Relaxed structures from a DFT study of Al(CH3)2Cl adsorbed on Al/Rh-terminated RhAl(110) precovered with 3.0 PF3 per nm²

They can include metastable forms and reference structures, such as a clean host or a free molecule. Learned potentials proposed many of the starting structures, and made any amorphous part.

A slab (Al33C2ClF9H6P3Rh32), relaxed in rev-vdW-DF2 with the first 32 atoms held:
86
Lattice="10.3569 0 0 -3.4523 9.7646 0 0 0 25" pbc="T T F"
Rh 0.863 1.221 6
Al 3.452 1.221 6
Rh 6.042 1.221 6
Al 8.631 1.221 6
Al 0 3.662 6
Rh 2.589 3.662 6
Al 5.178 3.662 6
Rh 7.768 3.662 6
Rh -0.863 6.103 6
Al 1.726 6.103 6
Rh 4.315 6.103 6
Al 6.905 6.103 6
Al -1.726 8.544 6
Rh 0.863 8.544 6
Al 3.452 8.544 6
Rh 6.042 8.544 6
Al 0 0 8.114
Rh 2.589 0 8.114
Al 5.178 0 8.114
Rh 7.768 0 8.114
Rh -0.863 2.441 8.114
Al 1.726 2.441 8.114
Rh 4.315 2.441 8.114
Al 6.905 2.441 8.114
Al -1.726 4.882 8.114
Rh 0.863 4.882 8.114
Al 3.452 4.882 8.114
Rh 6.042 4.882 8.114
Rh -2.589 7.324 8.114
Al 0 7.324 8.114
Rh 2.589 7.324 8.114
Al 5.179 7.324 8.114
Al 3.459 1.225 10.231
Rh 6.043 1.221 10.156
Rh 2.577 3.66 10.163
Al 5.17 3.655 10.23
Rh 7.761 3.67 10.237
Rh -0.857 6.095 10.165
Al 1.721 6.096 10.233
Rh 4.314 6.103 10.239
Al 6.908 6.121 10.234
Al -1.735 8.535 10.25
Rh 0.869 8.54 10.24
Al 3.457 8.546 10.235
Rh 6.039 8.559 10.188
Rh 0.865 1.202 10.253
Al 8.65 1.238 10.257
Al -0.005 3.651 10.25
Rh 4.309 2.444 12.227
Rh 0.866 4.886 12.234
Rh 7.77 7.308 12.243
Rh 7.794 0.065 12.257
Al 6.873 2.442 12.346
Al 1.726 2.452 12.336
Al 3.443 4.836 12.334
Al -0.038 7.306 12.348
Rh 2.64 0.012 12.447
Al 5.261 0.023 12.351
Al -1.711 4.897 12.357
Rh 6.036 4.901 12.45
Al 5.176 7.392 12.357
Rh -0.843 2.484 12.492
Rh 2.578 7.296 12.45
Al -3.425 9.714 12.589
Al 8.472 1.09 14.456
P 2.98 0.262 14.59
C -0.416 3.005 14.626
H 0.418 3.725 14.605
P 6.048 5.029 14.616
P 2.381 6.988 14.595
F 4.482 0.38 15.123
H -1.24 3.519 15.13
Cl 6.596 9.345 15.088
H -0.036 2.197 15.276
F 2.817 5.606 15.255
F 5.533 6.34 15.341
F 0.954 7.046 15.29
F 2.426 1.541 15.351
F 7.405 4.913 15.434
F 5.215 3.998 15.478
F 3.125 7.932 15.616
F -0.925 8.952 15.648
H 6.499 2.031 15.882
C 7.417 1.457 16.064
H 7.117 0.49 16.496
H 8.015 1.991 16.818

A slab (Al33C2ClF9H6P3Rh32), relaxed in rev-vdW-DF2 with the first 32 atoms held:
86
Lattice="10.3569 0 0 -3.4523 9.7646 0 0 0 25" pbc="T T F"
Rh 0.863 1.221 6
Al 3.452 1.221 6
Rh 6.042 1.221 6
Al 8.631 1.221 6
Al 0 3.662 6
Rh 2.589 3.662 6
Al 5.178 3.662 6
Rh 7.768 3.662 6
Rh -0.863 6.103 6
Al 1.726 6.103 6
Rh 4.315 6.103 6
Al 6.905 6.103 6
Al -1.726 8.544 6
Rh 0.863 8.544 6
Al 3.452 8.544 6
Rh 6.042 8.544 6
Al 0 0 8.114
Rh 2.589 0 8.114
Al 5.178 0 8.114
Rh 7.768 0 8.114
Rh -0.863 2.441 8.114
Al 1.726 2.441 8.114
Rh 4.315 2.441 8.114
Al 6.905 2.441 8.114
Al -1.726 4.882 8.114
Rh 0.863 4.882 8.114
Al 3.452 4.882 8.114
Rh 6.042 4.882 8.114
Rh -2.589 7.324 8.114
Al 0 7.324 8.114
Rh 2.589 7.324 8.114
Al 5.179 7.324 8.114
Rh 0.876 1.208 10.225
Al 3.459 1.238 10.239
Rh 6.045 1.211 10.165
Al 8.635 1.224 10.247
Al 5.17 3.649 10.236
Rh 2.545 3.696 10.203
Rh 7.746 3.673 10.227
Rh -0.815 6.074 10.206
Al 1.741 6.126 10.242
Rh 4.364 6.074 10.21
Al 6.922 6.115 10.247
Al -1.734 8.53 10.245
Al 3.445 8.528 10.223
Rh 6.037 8.542 10.169
Rh 0.821 8.579 10.213
Al -0.016 3.645 10.276
Rh 4.313 2.449 12.227
Rh -2.573 7.317 12.241
Rh 2.604 7.336 12.227
Rh 9.489 2.4 12.343
Al 1.721 2.461 12.346
Al 3.465 4.897 12.342
Rh 4.311 9.741 12.265
Al 5.236 -0.001 12.433
Al 6.878 2.378 12.359
Al -1.717 4.889 12.359
Al 0.01 7.353 12.367
Al 5.177 7.357 12.43
Al 6.879 9.709 12.367
Rh 2.599 0.036 12.465
Rh 0.879 4.909 12.471
Rh 6.06 4.859 12.463
P 2.632 0.231 14.636
P 5.93 4.759 14.638
P 0.971 5.038 14.656
Al 8.051 0.028 14.841
Cl 8.972 2.222 14.813
H 6.798 8.208 15.017
F 3.579 1.3 15.309
F 1.328 0.658 15.411
F 5.87 3.357 15.361
F 4.675 5.391 15.375
F 1.793 6.192 15.355
F 1.578 3.832 15.478
F -0.36 5.22 15.485
F 7.052 5.402 15.534
F -0.431 8.756 15.536
C 5.953 8.57 15.624
H 5.806 0.972 15.835
C 6.483 0.133 16.02
H 5.378 7.687 15.951
H 2.451 8.961 15.956
H 6.372 9.035 16.532
H 6.846 0.222 17.059

A slab (Al33C2ClF9H6P3Rh32), relaxed in rev-vdW-DF2 with the first 32 atoms held:
86
Lattice="10.3569 0 0 -3.4523 9.7646 0 0 0 25" pbc="T T F"
Rh 0.863 1.221 6
Al 3.452 1.221 6
Rh 6.042 1.221 6
Al 8.631 1.221 6
Al 0 3.662 6
Rh 2.589 3.662 6
Al 5.178 3.662 6
Rh 7.768 3.662 6
Rh -0.863 6.103 6
Al 1.726 6.103 6
Rh 4.315 6.103 6
Al 6.905 6.103 6
Al -1.726 8.544 6
Rh 0.863 8.544 6
Al 3.452 8.544 6
Rh 6.042 8.544 6
Al 0 0 8.114
Rh 2.589 0 8.114
Al 5.178 0 8.114
Rh 7.768 0 8.114
Rh -0.863 2.441 8.114
Al 1.726 2.441 8.114
Rh 4.315 2.441 8.114
Al 6.905 2.441 8.114
Al -1.726 4.882 8.114
Rh 0.863 4.882 8.114
Al 3.452 4.882 8.114
Rh 6.042 4.882 8.114
Rh -2.589 7.324 8.114
Al 0 7.324 8.114
Rh 2.589 7.324 8.114
Al 5.179 7.324 8.114
Rh 0.819 1.233 10.214
Al 3.446 1.206 10.212
Rh 6.004 1.245 10.207
Rh 2.62 3.632 10.202
Al -0.007 3.661 10.241
Rh 7.755 3.673 10.244
Rh -0.858 6.098 10.165
Al 1.73 6.086 10.228
Rh 4.317 6.106 10.245
Al 6.907 6.117 10.221
Al -1.725 8.541 10.218
Rh 0.911 8.508 10.211
Al 3.461 8.554 10.245
Rh 6.038 8.561 10.19
Al 8.625 1.244 10.261
Al 5.176 3.665 10.268
Rh 0.871 4.891 12.221
Rh -2.578 7.295 12.218
Rh -0.831 9.759 12.193
Rh 7.8 0.071 12.291
Al 1.686 2.436 12.296
Al -1.702 4.9 12.347
Al 5.18 7.4 12.337
Al 1.779 9.761 12.345
Al 6.886 2.442 12.372
Al 3.436 4.867 12.353
Al -0.017 7.314 12.355
Rh 4.269 2.4 12.474
Rh -0.851 2.506 12.493
Rh 6.045 4.924 12.468
Rh 2.593 7.306 12.469
Al -3.408 9.732 12.454
Al 8.71 0.992 14.458
P 3.897 2.074 14.605
C -0.36 3.029 14.617
H 0.332 3.887 14.564
P 6.192 5.154 14.63
P 2.512 7.306 14.642
Cl -3.152 9.444 14.82
F 3.313 0.707 15.148
H 0.202 2.28 15.202
H 9.142 3.384 15.204
F 6.724 6.474 15.314
F 2.876 3.013 15.377
F 2.024 6.029 15.44
F 1.611 8.358 15.411
F 7.095 4.16 15.48
F 4.885 5 15.513
F 3.836 7.566 15.473
F 5.087 2.174 15.642
C 7.974 1.054 16.273
H 7.294 0.207 16.444
H 7.423 1.977 16.485
H 8.801 0.971 16.995

A slab (Al33C2ClF9H6P3Rh32), relaxed in rev-vdW-DF2 with the first 32 atoms held:
86
Lattice="10.3569 0 0 -3.4523 9.7646 0 0 0 25" pbc="T T F"
Rh 0.863 1.221 6
Al 3.452 1.221 6
Rh 6.042 1.221 6
Al 8.631 1.221 6
Al 0 3.662 6
Rh 2.589 3.662 6
Al 5.178 3.662 6
Rh 7.768 3.662 6
Rh -0.863 6.103 6
Al 1.726 6.103 6
Rh 4.315 6.103 6
Al 6.905 6.103 6
Al -1.726 8.544 6
Rh 0.863 8.544 6
Al 3.452 8.544 6
Rh 6.042 8.544 6
Al 0 0 8.114
Rh 2.589 0 8.114
Al 5.178 0 8.114
Rh 7.768 0 8.114
Rh -0.863 2.441 8.114
Al 1.726 2.441 8.114
Rh 4.315 2.441 8.114
Al 6.905 2.441 8.114
Al -1.726 4.882 8.114
Rh 0.863 4.882 8.114
Al 3.452 4.882 8.114
Rh 6.042 4.882 8.114
Rh -2.589 7.324 8.114
Al 0 7.324 8.114
Rh 2.589 7.324 8.114
Al 5.179 7.324 8.114
Rh 0.867 1.223 10.169
Al 3.459 1.236 10.223
Rh 6.083 1.185 10.213
Al 8.638 1.235 10.245
Al -0.017 3.65 10.247
Al 5.164 3.638 10.242
Rh 2.541 3.691 10.21
Rh 7.719 3.691 10.206
Rh -0.841 6.092 10.227
Al 1.734 6.116 10.236
Rh 4.359 6.069 10.203
Al -1.73 8.541 10.247
Al 3.445 8.526 10.239
Rh 0.859 8.553 10.166
Rh 6.028 8.557 10.226
Al 6.92 6.119 10.276
Rh 4.3 2.428 12.227
Rh 9.477 2.448 12.241
Rh 2.591 7.315 12.227
Rh 2.592 0.023 12.266
Al 3.439 4.867 12.342
Al 5.183 7.304 12.346
Rh -2.585 7.364 12.342
Al 5.12 0.001 12.431
Al 0.024 0.055 12.368
Al 1.727 2.408 12.428
Al 6.895 2.412 12.367
Al 8.621 4.875 12.359
Al 0.025 7.387 12.36
Rh 0.844 4.905 12.463
Rh 6.025 4.855 12.47
Rh 4.305 9.728 12.464
P 0.972 5.002 14.637
P 4.259 9.53 14.635
P 5.928 4.721 14.656
Cl -2.071 7.534 14.813
Al -1.166 9.734 14.841
H 0.07 1.536 14.996
F 3.282 8.484 15.301
F 5.107 3.565 15.351
F 2.221 4.358 15.375
F 1.042 6.401 15.363
F 5.549 9.067 15.414
F 7.349 1.011 15.536
F -0.156 4.365 15.531
F 7.257 4.542 15.488
F 5.316 5.925 15.478
C 0.912 1.18 15.61
H 1.478 2.068 15.94
H 1.057 8.79 15.878
H 4.435 0.804 15.961
C 0.389 9.641 16.037
H 0.491 0.712 16.515
H 0.013 9.58 17.073

A slab (Al33C2ClF9H6P3Rh32), relaxed in rev-vdW-DF2 with the first 32 atoms held:
86
Lattice="10.3569 0 0 -3.4523 9.7646 0 0 0 25" pbc="T T F"
Rh 0.863 1.221 6
Al 3.452 1.221 6
Rh 6.042 1.221 6
Al 8.631 1.221 6
Al 0 3.662 6
Rh 2.589 3.662 6
Al 5.178 3.662 6
Rh 7.768 3.662 6
Rh -0.863 6.103 6
Al 1.726 6.103 6
Rh 4.315 6.103 6
Al 6.905 6.103 6
Al -1.726 8.544 6
Rh 0.863 8.544 6
Al 3.452 8.544 6
Rh 6.042 8.544 6
Al 0 0 8.114
Rh 2.589 0 8.114
Al 5.178 0 8.114
Rh 7.768 0 8.114
Rh -0.863 2.441 8.114
Al 1.726 2.441 8.114
Rh 4.315 2.441 8.114
Al 6.905 2.441 8.114
Al -1.726 4.882 8.114
Rh 0.863 4.882 8.114
Al 3.452 4.882 8.114
Rh 6.042 4.882 8.114
Rh -2.589 7.324 8.114
Al 0 7.324 8.114
Rh 2.589 7.324 8.114
Al 5.179 7.324 8.114
Rh 0.882 1.204 10.233
Al 3.464 1.224 10.239
Rh 6.048 1.215 10.171
Al 5.171 3.648 10.24
Al -0.002 3.658 10.232
Rh 2.586 3.662 10.162
Rh 7.746 3.674 10.233
Rh -0.861 6.1 10.162
Al 1.724 6.1 10.229
Rh 4.314 6.106 10.248
Al 6.904 6.115 10.239
Al -1.736 8.533 10.24
Rh 0.866 8.544 10.248
Rh 6.034 8.548 10.171
Al 8.637 1.23 10.266
Al 3.46 8.555 10.26
Rh 4.311 2.43 12.242
Rh 0.872 4.895 12.223
Rh 7.758 7.315 12.242
Rh 7.805 0.053 12.314
Rh -0.833 2.483 12.336
Al 3.451 4.834 12.342
Al -0.045 7.307 12.342
Al 5.241 0.02 12.382
Al 6.881 2.416 12.402
Al 1.749 2.466 12.352
Al -1.71 4.912 12.353
Al 5.177 7.389 12.382
Al 6.888 9.734 12.402
Rh 2.588 0.005 12.455
Rh 6.047 4.882 12.455
Rh 2.568 7.294 12.46
P 2.762 0.073 14.624
P 6.052 5.069 14.624
P 2.328 6.954 14.598
Al 8.396 0.889 14.766
Cl -0.584 2.837 14.76
F 4.211 0.085 15.273
H 5.977 1.942 15.257
F 2.807 5.59 15.254
F 5.58 6.438 15.274
F 0.882 6.952 15.254
H 6.743 8.722 15.255
F 2.182 1.292 15.443
F 7.393 4.928 15.444
F 5.153 4.134 15.517
F -1.272 8.68 15.518
F 3.01 7.918 15.643
C 6.843 1.546 15.799
C 6.082 9.408 15.797
H 6.483 0.683 16.382
H 5.389 8.781 16.381
H 10.147 0.221 16.507
H 7.185 2.315 16.51

A slab (Al33C2ClF9H6P3Rh32), relaxed in rev-vdW-DF2 with the first 32 atoms held:
86
Lattice="10.3569 0 0 -3.4523 9.7646 0 0 0 25" pbc="T T F"
Rh 0.863 1.221 6
Al 3.452 1.221 6
Rh 6.042 1.221 6
Al 8.631 1.221 6
Al 0 3.662 6
Rh 2.589 3.662 6
Al 5.178 3.662 6
Rh 7.768 3.662 6
Rh -0.863 6.103 6
Al 1.726 6.103 6
Rh 4.315 6.103 6
Al 6.905 6.103 6
Al -1.726 8.544 6
Rh 0.863 8.544 6
Al 3.452 8.544 6
Rh 6.042 8.544 6
Al 0 0 8.114
Rh 2.589 0 8.114
Al 5.178 0 8.114
Rh 7.768 0 8.114
Rh -0.863 2.441 8.114
Al 1.726 2.441 8.114
Rh 4.315 2.441 8.114
Al 6.905 2.441 8.114
Al -1.726 4.882 8.114
Rh 0.863 4.882 8.114
Al 3.452 4.882 8.114
Rh 6.042 4.882 8.114
Rh -2.589 7.324 8.114
Al 0 7.324 8.114
Rh 2.589 7.324 8.114
Al 5.179 7.324 8.114
Al 3.454 1.222 10.234
Rh 6.042 1.22 10.177
Al 8.622 1.206 10.247
Rh 0.824 1.252 10.209
Rh 7.807 3.63 10.21
Al 0.01 3.678 10.245
Rh 2.589 3.662 10.177
Al 5.179 3.662 10.236
Rh -0.906 6.132 10.213
Al 1.716 6.09 10.247
Rh 4.272 6.129 10.209
Al 6.892 6.085 10.247
Rh 0.905 8.518 10.209
Rh 6.082 8.514 10.212
Al -1.713 8.562 10.241
Al 3.464 8.559 10.245
Rh 2.598 0.011 12.226
Rh 7.774 0 12.244
Rh 4.317 2.443 12.247
Rh 0.861 4.888 12.244
Rh 6.036 4.874 12.232
Al 0.015 0.003 12.357
Al 5.173 0.042 12.415
Al 6.858 2.438 12.424
Al 1.77 2.45 12.412
Al 3.466 4.837 12.423
Al 8.618 4.868 12.366
Al -0.002 7.339 12.359
Al 5.168 7.306 12.365
Rh -0.86 2.44 12.461
Rh -2.588 7.326 12.477
Rh 2.588 7.325 12.459
P 9.484 2.372 14.638
P 2.524 7.275 14.639
P 7.733 7.28 14.652
H 3.304 0.989 15.185
F 9.796 1 15.372
F 8.174 2.734 15.446
F -2.002 6.058 15.439
F 3.23 6.103 15.43
F 1.12 7.194 15.361
F 6.356 7.344 15.432
F 0.13 3.268 15.467
F -1.895 8.43 15.483
F 3.121 8.473 15.475
H 4.805 0.879 16.131
C 3.749 1.186 16.177
H 3.714 2.279 16.32
Al 2.747 0.236 17.561
H 0.24 0.055 18.029
H 0.712 1.768 17.956
C 1.028 0.774 18.304
Cl 0.205 8.272 18.408
H 1.068 0.793 19.404

A slab (Al32F9P3Rh32), relaxed in rev-vdW-DF2 with the first 32 atoms held:
76
Lattice="10.3569 0 0 -3.4523 9.7646 0 0 0 25" pbc="T T F"
Rh 0.863 1.221 6
Al 3.452 1.221 6
Rh 6.042 1.221 6
Al 8.631 1.221 6
Al 0 3.662 6
Rh 2.589 3.662 6
Al 5.178 3.662 6
Rh 7.768 3.662 6
Rh -0.863 6.103 6
Al 1.726 6.103 6
Rh 4.315 6.103 6
Al 6.905 6.103 6
Al -1.726 8.544 6
Rh 0.863 8.544 6
Al 3.452 8.544 6
Rh 6.042 8.544 6
Al 0 0 8.114
Rh 2.589 0 8.114
Al 5.178 0 8.114
Rh 7.768 0 8.114
Rh -0.863 2.441 8.114
Al 1.726 2.441 8.114
Rh 4.315 2.441 8.114
Al 6.905 2.441 8.114
Al -1.726 4.882 8.114
Rh 0.863 4.882 8.114
Al 3.452 4.882 8.114
Rh 6.042 4.882 8.114
Rh -2.589 7.324 8.114
Al 0 7.324 8.114
Rh 2.589 7.324 8.114
Al 5.179 7.324 8.114
Rh 0.911 1.187 10.21
Al 3.463 1.227 10.247
Rh 6.045 1.224 10.18
Al 8.637 1.23 10.233
Al -0.006 3.653 10.231
Rh 2.588 3.658 10.176
Al 5.17 3.652 10.247
Rh 7.72 3.696 10.21
Rh -0.866 6.101 10.176
Al 1.718 6.092 10.243
Rh 4.311 6.105 10.243
Al 6.907 6.115 10.247
Al -1.732 8.532 10.247
Rh 0.867 8.541 10.243
Rh 6.043 8.548 10.18
Al 3.461 8.557 10.246
Rh 7.776 0.012 12.248
Rh -0.864 2.44 12.22
Rh 0.858 4.876 12.243
Rh 4.315 2.437 12.253
Rh 7.763 7.322 12.252
Al 5.22 0.025 12.369
Al 10.335 0.026 12.425
Al 6.936 2.429 12.427
Al 1.691 2.463 12.412
Al 3.428 4.839 12.361
Al -1.693 4.856 12.411
Al -0.033 7.286 12.361
Rh 2.582 7.313 12.448
Al 5.188 7.371 12.369
Rh 6.029 4.897 12.453
Rh -0.845 9.757 12.453
P 2.59 0.125 14.627
P 6.162 4.931 14.627
P 2.473 7.16 14.617
F 1.823 1.311 15.346
F 7.539 4.615 15.345
F 2.993 5.85 15.347
F 1.065 7.213 15.346
F 3.953 0.28 15.419
F 5.846 6.269 15.415
F 5.268 3.96 15.492
F 3.214 8.207 15.533
F -1.476 8.717 15.487
